Simulation summary

| crystal | symmetry | system | measured | theory | remark | result |
|---|---|---|---|---|---|---|
| Mo2NbSi6 | C222 | - | - | MACE-MPA-0 (machine-learned potential) | - | shear modulus (VRH average) 161.9 GPa; modulus of elasticity (Hill average) 398.9 GPa; isotropic Poisson ratio (VRH) 0.232; polycrystalline longitudinal sound velocity 8.764 km/s; polycrystalline shear wave velocity 5.177 km/s; θD^el 711.1 K |
| AgAu4In | R3 | - | - | PET-OMAD-S (machine-learned potential) | - | shear modulus (VRH average) 22.00 GPa; modulus of elasticity (Hill average) 62.64 GPa; C11 160.0 GPa; C12 132.4 GPa; C13 117.4 GPa; C33 183.0 GPa |
| Pb3SnTe4 | Pm-3m | - | - | DFT (LDA) | doubtful | shear modulus (VRH average) 31.98 GPa; modulus of elasticity (Hill average) 78.88 GPa; C11 140.4 GPa; C12 3.75 GPa; C44 18.17 GPa; isotropic Poisson ratio (VRH) 0.233 |
| ordered SrZr0.5Ti0.5O3 | P4/mmm | - | - | DFT-PBE | - | shear modulus (VRH average) 97.52 GPa; modulus of elasticity (Hill average) 243.2 GPa; C11 288.6 GPa; C12 110.7 GPa; C13 83.90 GPa |
| zinc-blende SiGe | F-43m | - | - | DFT-PBE | - | shear modulus (VRH average) 56.93 GPa; modulus of elasticity (Hill average) 136.0 GPa; C11 131.7 GPa; C12 45.26 GPa; C44 68.45 GPa |
| ordered Cd0.5Hg0.5S0.5Te0.5 | R3m | - | - | DFT-PBEsol | doubtful | shear modulus (VRH average) 12.37 GPa; modulus of elasticity (Hill average) 34.16 GPa; C11 66.29 GPa; C12 39.68 GPa; C13 33.92 GPa; C33 81.07 GPa |
| Co8Ti3W | R3m | - | - | SevenNet-l3i5 (machine-learned potential) | - | shear modulus (VRH average) 75.21 GPa; modulus of elasticity (Hill average) 200.0 GPa; C11 300.2 GPa; C12 147.2 GPa; C13 135.7 GPa; C33 319.3 GPa |
| Al9EuNiPd | P-6m2 | - | - | SevenNet-l3i5 (machine-learned potential) | - | shear modulus (VRH average) 24.17 GPa; modulus of elasticity (Hill average) 66.16 GPa; C11 125.5 GPa; C12 84.08 GPa; C13 63.00 GPa; C33 98.91 GPa |
| CNi6Si2 | P-62m | - | - | PET-OMat-S (machine-learned potential) | - | shear modulus (VRH average) 83.98 GPa; modulus of elasticity (Hill average) 223.3 GPa; C11 310.5 GPa; C12 153.6 GPa; C13 191.6 GPa; C33 269.1 GPa |
| Li4WO4 | I4/m | - | - | PET-OMAD-S (machine-learned potential) | - | shear modulus (VRH average) 75.93 GPa; modulus of elasticity (Hill average) 180.4 GPa; C11 218.8 GPa; C12 152.9 GPa; C13 -29.26 GPa; C33 260.3 GPa |
| wurtzite indium phosphide | - | - | InP (F-43m): shear modulus = 33 GPa, Young's modulus = 89 GPa | DFT (LDA) | - | shear modulus (VRH average) 33.94 GPa; modulus of elasticity (Hill average) 87.95 GPa; C11 120.8 GPa; C12 52.70 GPa; C13 39.57 GPa |
| As2In3P | I-4m2 | - | - | GFN1-xTB (tight binding) | - | shear modulus (VRH average) 16.21 GPa; modulus of elasticity (Hill average) 44.43 GPa; C11 82.72 GPa; C12 39.10 GPa; C13 49.77 GPa; C33 72.85 GPa |
| ordered Ta0.5Nb0.5N | P3m1 | - | - | SevenNet-0 (machine-learned potential) | - | shear modulus (VRH average) 48.25 GPa; modulus of elasticity (Hill average) 134.4 GPa; C11 262.2 GPa; C12 155.9 GPa; C13 163.0 GPa; C33 456.7 GPa |
| ordered Hg0.5Zn0.5Se0.5Te0.5 | P3m1 | - | - | Stillinger-Weber (force field) | - | shear modulus (VRH average) 20.72 GPa; modulus of elasticity (Hill average) 55.04 GPa; C11 78.54 GPa; C12 39.66 GPa; C13 38.27 GPa; C33 91.98 GPa |
| Rb2PdBr4 | P4/mmm | - | - | PET-OMat-S (machine-learned potential) | - | shear modulus (VRH average) 5.26 GPa; modulus of elasticity (Hill average) 13.15 GPa; C11 17.97 GPa; C12 3.00 GPa; C13 5.15 GPa; C33 16.66 GPa |
| NiO6Sr2V | P4/mmm | - | - | PET-OMat-S (machine-learned potential) | - | shear modulus (VRH average) 80.23 GPa; modulus of elasticity (Hill average) 199.6 GPa; C11 261.9 GPa; C12 77.27 GPa; C13 79.41 GPa; C33 187.2 GPa |
| Bi4BrO4P | C2/m | - | - | SevenNet-0 (machine-learned potential) | - | shear modulus (VRH average) 29.53 GPa; modulus of elasticity (Hill average) 77.20 GPa |
| KSn2AsBr2 | P-6m2 | - | - | DFT-PBEsol | - | shear modulus (VRH average) 12.93 GPa; modulus of elasticity (Hill average) 34.06 GPa; C11 39.37 GPa; C12 22.03 GPa; C13 25.87 GPa; C33 63.00 GPa |
| In2Al2As3Sb | Pm | - | - | DFT-r2SCAN | - | shear modulus (VRH average) 33.40 GPa; modulus of elasticity (Hill average) 84.75 GPa; isotropic Poisson ratio (VRH) 0.269; Vickers hardness (empirical model) 5.043 GPa; polycrystalline longitudinal sound velocity 4.680 km/s |
| ordered Hg0.5Zn0.5Se | P63mc | using the HgZnS2 cell parameters | - | Stillinger-Weber (force field) | - | shear modulus (VRH average) 23.58 GPa; modulus of elasticity (Hill average) 65.10 GPa; C11 105.4 GPa; C12 68.95 GPa; C13 84.74 GPa; C33 165.2 GPa |
| CuFH3Mg | Amm2 | - | - | PET-MAD-S 1.6 (machine-learned potential) | - | shear modulus (VRH average) 24.34 GPa; modulus of elasticity (Hill average) 62.53 GPa |
| Pb2SeSnTe2 | Imm2 | - | - | SevenNet-0 (machine-learned potential) | - | shear modulus (VRH average) 17.07 GPa; modulus of elasticity (Hill average) 43.87 GPa; isotropic Poisson ratio (VRH) 0.285; polycrystalline longitudinal sound velocity 2.807 km/s; polycrystalline shear wave velocity 1.539 km/s; θD^el 158.8 K |
| beta-mercury sulfide | F-43m | - | C11 = 81.3 GPa (β, 300 K), C12 = 62.2 GPa (β, 300 K), C44 = 26.4 GPa (β, 300 K) | DFT-r2SCAN | - | shear modulus (VRH average) 14.66 GPa; modulus of elasticity (Hill average) 40.56 GPa; C11 68.36 GPa; C12 53.20 GPa; C44 22.74 GPa; isotropic Poisson ratio (VRH) 0.384 |
| CoRh | Pm | - | - | PET-OMat-S (machine-learned potential) | - | shear modulus (VRH average) 107.3 GPa; modulus of elasticity (Hill average) 261.3 GPa; isotropic Poisson ratio (VRH) 0.217; polycrystalline longitudinal sound velocity 5.299 km/s; polycrystalline shear wave velocity 3.185 km/s; θD^el 449.6 K |